Calculated properties

| compound | space group | case | theory | remark | hole eff. mass (directional harmonic avg.) [m₀] |
|---|---|---|---|---|---|
| Cs2CaV4O12 | P4/mmm | - | GGA-PBEsol | - | 2.642 |
| Ba<sub>2</sub>ZrPbO<sub>6</sub> | P4/mmm | -1% uniaxial strain along [001] | r²SCAN | doubtful | 0.601 |